Task: estimate the DFT (r2SCAN) result for PtLu2(001) surface in Pnma, #62 (12.7 Å slab).
Answer: WF 2.98 eV

Task: estimate the MACE-MPA-0+D3(BJ) (machine-learned potential) result for Ag2CdSiTe4 in I-42m.
Answer: bulk modulus B 44 GPa